At the rev-vdW-DF2 level, the reaction Ru(chd)(CO)3* + O* → Ru(chd)(CO)2* + CO2* on Ru(0001) precovered with 7.5 O per nm² (1.59 nm² cell, chd: 1,3-cyclohexadiene) (remark: this method missed its lab check on clean surfaces' barriers; the barrier may be too low, as DFT didn't follow the whole path; DFT didn't follow the whole path) shows an activation barrier from reactants adsorbed at infinite separation of 2.10 eV.
According to optB88-vdW//rev-vdW-DF2, the elementary step CH₃N(CH)CH₂* + O* → CH₃N(C)CH₂* + OH* on Mo(110) (remark: the same calculation in rev-vdW-DF2 missed its lab check) has an activation barrier from reactants adsorbed at infinite separation of 1.24 eV.